Simulation summary

Formula & Space group & Theory & Result \\
\hline
LuNiGe & Pnma & r2SCAN & volume 17 Å³/atom \\
ScZr2Ru3 & P-3m1 & r2SCAN & shortest Zr–Ru distance 2.75 Å; shortest Sc–Ru distance 2.78 Å \\
Ca2NbN3 & C2/c & r2SCAN & elastic tensor component C46 -4.6 GPa \\
BaCuBi3 & Pmn21 & r2SCAN+rVV10 & Drude plasma frequency 3.82 eV; rms band velocity at the Fermi level 5.86 ×10⁵ m/s; ρλ 20.9 ×10⁻¹⁶ Ω m²; lowest plasma frequency ωp 3.40 eV; largest intraband plasma frequency 4.42 eV; resistivity–mean free path product along the best axis 16.6 ×10⁻¹⁶ Ω m² \\
Ag2CuPuCl8 & P-1 & r2SCAN+U+rVV10 & formation energy relative to the convex hull 36 meV per atom; theoretical density 4.66 g/cc; formation energy per atom including spin-orbit coupling -1.226 eV per atom \\
UNiRuPt & Pmmm & r2SCAN & N(EF) with SOC 0.40 per eV per atom \\
Sr2Ni2In & Immm & r2SCAN & ΔHf -0.1 eV per atom \\
BaIrGa3 & Pm-3m & r2SCAN & calculated band gap including spin-orbit coupling 0.00 eV \\
ScTi2NiCu2Al3 & Amm2 & r2SCAN & real relative permittivity (n² − k²) at 633 nm -2.0; ε″(633 nm) 21 \\
MgSc2HfO6 & R3 & r2SCAN & formation energy relative to the convex hull 49 meV per atom; E_coh 6.93 eV per atom; theoretical density 5.58 g/cc; formation energy per atom including spin-orbit coupling -3.614 eV per atom \\
FeP3 & Im-3 & r2SCAN & mean Bader atomic volume of iron 10.2 Å³; mean Bader atomic volume of phosphorus 16.2 Å³ \\
SrPd4Zn8 & I4/mmm & r2SCAN & volume 16 Å³/atom \\